DFT results

- the reaction CCHCHCC* → CHCC* + CHC* on Mo(111): rev-vdW-DF2 (remark: not checked against measurements) ΔrE for separately adsorbed species -0.33 eV
- H transfer from EtCp* to the Ir(211) surface to form cyclo[C(CHCH3)CHCHCHCH]* and H*: rev-vdW-DF2 (remark: not checked against measurements) ΔrE for separately adsorbed species -0.53 eV
- AlN(0001), with NH2 on three in four of the top Al atoms and NH3 on the rest, reaction N-H* + HfCpCl3 → N-Hf(C5H5)Cl2* + HCl (HfCpCl3 = trichloro(cyclopentadienyl)hafnium), 1.00 nm² cell: HSE06-D3(BJ)//r2SCAN+rVV10 (remark: not checked against measurements; the polar slab has an unscreened field) overall reaction energy, separated reactants to separated products -0.11 eV
- reaction Ti(CH3NCH2)(N(CH3)2)* → Ti(N(CH3)2)* + CH3NCH2* on Si/Ti-terminated C54-TiSi2(131) (axes a < b < c): optB88-vdW//rev-vdW-DF2 (remark: this method puts whole depositions too far uphill) ΔrE for separately adsorbed species 0.96 eV
- reaction Ni(tmeda)Cl2* → NiCl2* + tmeda* on Ni/Si-terminated NiSi(111), tmeda: tetramethylethylenediamine: optB88-vdW//rev-vdW-DF2 (remark: this method puts whole depositions too far uphill) ΔrE for separately adsorbed species -1.35 eV
- amorphous SiO2 with 4.1 OH/nm², reaction O-H* + Mo(PhEt)2 → O-Mo(PhEt)(PhEt·H)* (Mo(PhEt)2 = bis(ethylbenzene)molybdenum) at a full inhibitor layer of trimethoxy(propyl)silane (bound by Si(nPr)(OMe)3 + H* → SiC5H13O2* + CH4O; 2.8 per nm²), 1.45 nm² surface unit cell: HSE06-D3(BJ)//r2SCAN+rVV10 (remark: not checked against measurements; one patch of a glass that a learned potential made; the slab has a lower form) ΔE_rxn (separated reactants → adsorbed products) 2.69 eV
- decomposition of CH2N* into HCN* and H* over the Mo/Si-terminated (110) facet of MoSi2 in its tetragonal phase: optB88-vdW//rev-vdW-DF2 (remark: not checked against measurements) ΔrE for separately adsorbed species 0.31 eV
- surface step CH3C(O)CHCHCHCH* + O* → CH2C(O)CHCHCHCH* + OH* on the (111) face of rhodium: RPBE//rev-vdW-DF2 (remark: not checked against measurements) ΔrE for separately adsorbed species 0.16 eV
- reaction Ru(dmbd)(CO)* → Ru(dmbd)* + CO* on Ru(10-11), dmbd: 2,3-dimethylbutadiene: RPBE//rev-vdW-DF2 (remark: this method puts whole depositions too far uphill) ΔrE for separately adsorbed species -0.04 eV
- Cu(111) at a terrace loading of 4.6 Cl/nm², etch step *CuCl + *Cl → CuCl2(g) (the Cu is an adatom, and takes Cl from the terrace), surface unit cell of 0.88 nm²: RPBE//r2SCAN+rVV10 (remark: not checked against measurements) reaction energy excluding product desorption -0.48 eV
- Si(100)-(2×1), with one Cl on each dimer atom, etch step (*Si)2(*SiCl)Si• + ClF3(g) → (*Si)2(*SiCl)SiF + ClF2(g) (the dangling bond taking F from ClF3), 1.18 nm² cell: r2SCAN+rVV10 (remark: not checked against measurements; a structure isn't fully relaxed; other bonds change too) overall reaction energy (isolated reactants to isolated products) -3.68 eV, desorption energy E_des of the volatile product 2.42 eV
- β-Si3N4(0001) with 6.0 OH and 6.0 NH per nm², reaction O-[C3H9Si]* + MoCl5 → O-MoCl4* + [C3H9Si]Cl at a full inhibitor layer of (dimethylamino)trimethylsilane (bound by SiMe3(NMe2) + H* → SiC3H9* + C2H7N; 2.0 per nm²), less one molecule per cell,, 1.50 nm² cell: optB88-vdW//r2SCAN+rVV10 (remark: not checked against measurements; the slab has a lower form) ΔE_rxn (separated reactants → adsorbed products) -0.50 eV, overall reaction energy, separated reactants to separated products 0.12 eV
- amorphous HfO2 with 6.7 OH/nm², reaction [C5H7O2]* + HfCp2Me2 → Me* + [C5H7O2]Hf(C5H5)2Me* (HfCp2Me2 = bis(cyclopentadienyl)dimethylhafnium) at a full inhibitor layer of acetylacetone (enol) (bound by Hacac + OH* → C5H7O2* + H2O; 3.3 per nm²), 1.19 nm² surface unit cell: HSE06-D3(BJ)//r2SCAN+rVV10 (remark: not checked against measurements; a product has no bond to the surface, and might desorb; one patch of a glass that a learned potential made) ΔE_rxn (separated reactants → adsorbed products) -0.14 eV
- the reaction cyclo[C(CH2CH3)CH2CH2CH2CH2]* → cyclo[C(CH2CH3)CH2CH2CH2CH]* + H* on Ru/Si-terminated CsCl-type RuSi(110): rev-vdW-DF2 (remark: not checked against measurements) ΔrE for separately adsorbed species -0.10 eV
- bare W(110) surface, reaction [C2H5O]* + HfCl4 → Cl* + [C2H5O]HfCl3 at a full inhibitor layer of ethanol (bound by EtOH → C2H5O* + ½ H2; 6.7 per nm²), 1.48 nm² surface unit cell: r2SCAN+rVV10 (remark: not checked against measurements) ΔE_rxn (separated reactants → adsorbed products) -1.06 eV
- hydroxylated monoclinic ZrO2(-111), with 4.5 bridging OH per nm², reaction [C4H9O]* + Ru(tmm)(CO)3 → [C4H9O]Ru(tmm)(CO)2* + CO (Ru(tmm)(CO)3 = tricarbonyl(trimethylenemethane)ruthenium) at a full inhibitor layer of butanal (bound by butanal + H* → C4H9O*; 3.0 per nm²), less one molecule per cell,, 1.33 nm² cell: r2SCAN+rVV10 (remark: not checked against measurements; the separated products may be too high) overall reaction energy, separated reactants to separated products 1.15 eV
- dissociation of adsorbed CH2N into adsorbed CH2 and N on the Al/Ir-terminated IrAl(110) surface: RPBE//rev-vdW-DF2 (remark: not checked against measurements) ΔrE for separately adsorbed species 0.91 eV